DFT results

Calculations on sulfur at the nitrogen position complexed with a nitrogen-site vacancy in 2H-aluminum nitride (charge +1, spin 1/2, about C1 symmetry, nucleus: Al with 3 N at 1.87 to 1.91 Å, 3.11 Å from the atom with the most spin) with HSE06 yield a ²⁷Al CQ of 8.33 MHz, an asymmetry parameter η of 0.46, an atomic spin population (Voronoi partitioning) of 0.146 electrons, a s-projected spin magnetization within the atom's PAW sphere of 0.020 electrons, a l = 1 component of the spin population in the atom's PAW sphere of 0.029 electrons and a d-projected spin magnetization within the atom's PAW sphere of 0.005 electrons.

With r2SCAN on HSE06 geometries, we obtain for carbon at the oxygen position complexed with silicon at the aluminum position in alpha-alumina (charge +2, spin 1/2, about C1 symmetry, nucleus: Al with 6 O at 1.83 to 2.01 Å, 2.95 Å from the atom with the most spin) a ²⁷Al CQ of 5.50 MHz and an atomic spin population (Voronoi partitioning) of 0.006 electrons.